Simulation summary

[PET-MAD-S 1.6 (machine-learned potential)] orthorhombic CaGaLaSn in No. 38: K0 = 51 GPa
[DFT (PBEsol)] trigonal As2LaNa3 in No. 164: K0 = 41 GPa
[DFT (r2SCAN)] monoclinic Mg3Te7Zn4 in No. 8, in the unit cell of Cd3Zn4Te7: K0 = 41 GPa
[PET-OMat-S (machine-learned potential)] Sr4SbAsBr2 in I-4m2: K0 = 24 GPa